First-principles data

Crystal & Space group & Case & Functional & Remark & Result \\
\hline
Ta$_{3}$SnS$_{6}$ & No. 193 & -0.8% (11$\bar{2}$0) biaxial strain & PBEsol & - & V/N 20 Å³/atom \\
ordered Ga$_{0.75}$Al$_{0.25}$P & No. 38 & pressure: 1.5 GPa & rSCAN & - & V/N 20 Å³/atom \\
SrMn$_{2}$As$_{2}$ & No. 164 & +1% (0001) biaxial strain & PBEsol & not the ground state & theoretical bandgap 0.0 eV \\
V$_{3}$CrO$_{8}$ & No. 65 & +1% (001) biaxial strain & HSE06 & - & magnetic moment 0.4 μB per atom \\
ordered Sn$_{0.25}$Si$_{0.25}$Ge$_{0.5}$ & No. 156 & uniaxial [1$\bar{1}$00] strain of +3%, laterally clamped & GFN1-xTB (tight binding) & - & energy difference ΔE with respect to the unstrained lattice 6.990 meV per atom; uniaxial stress (+ tensile, − compressive) 2.830 GPa \\
bcc silver & - & - & rSCAN & - & near-Fermi-level density of states (DOS, window half-width ≈ 0.2 eV) 0.271 states/eV per atom; average v$_{F}$ 14.58 10⁵ m/s \\
Mn$_{3}$SnN & No. 166 & +1% (0001) biaxial strain & PET-OMat-S (machine-learned potential) & - & V/N 12 Å³/atom \\
Mg6S5Se & P3m1 & - & LDA & - & theoretical minimum direct energy gap 2.545 eV \\
RuCoPtSi$_{6}$ & No. 44 & +1% (100) biaxial strain & CHGNet 0.3.0 (machine-learned potential) & doubtful: it relaxed to a cell whose proportions differ from the given one's by over 8% & V/N 15 Å³/atom \\
TiMoN$_{2}$ & No. 164 & +1% (0001) biaxial strain & PBEsol & - & average v$_{F}$ 3.380 10⁵ m/s; energy difference ΔE with respect to the unstrained lattice 3.708 meV per atom; mean biaxial stress (tension positive) 6.465 GPa \\
CdGe$_{2}$CuO$_{4}$ & No. 99 & pressure: 1 GPa & LDA & - & near-Fermi-level density of states (DOS, window half-width ≈ 0.2 eV) 0.147 states/eV per atom \\
titanium orthosilicate (TiSiO$_{4}$) & No. 216 & - & MACE-MPA-0 (machine-learned potential) & - & Voigt–Reuss–Hill shear modulus 26.74 GPa; E$_{VRH}$ 73.95 GPa; elastic stiffness constant C$_{11}$ 127.2 GPa; elastic stiffness constant C$_{12}$ 94.15 GPa; elastic stiffness constant C$_{44}$ 36.93 GPa; Poisson's ratio (Hill) 0.383 \\
ordered Mg$_{0.75}$Zn$_{0.25}$O & No. 221 & - & GW (G0W0@PBEsol) & - & theoretical bandgap 4.5 eV \\
RbPbI2Br & Pmmm & at 6 GPa & r2SCAN & - & a 3.992 angstrom; unit-cell edge length b 5.512 angstrom; c lattice constant 8.151 angstrom; mass per unit volume 5.800 g/cm³; mean NN distance 3.104 angstrom; minimum first-shell coordination distance d$_{min}$ of Pb 2.756 angstrom \\
BAs & Fm-3m & - & GFN1-xTB (tight binding) & - & near-Fermi-level density of states (DOS, window half-width ≈ 0.2 eV) 0.363 states/eV per atom; average v$_{F}$ 11.32 10⁵ m/s; energy difference ΔE with respect to the zincblende phase 902.2 meV per atom \\
ordered Sc$_{0.25}$Al$_{0.75}$N & No. 156 & pressure: 16 GPa & GW (G0W0@PBE) & - & theoretical minimum direct energy gap 4.457 eV \\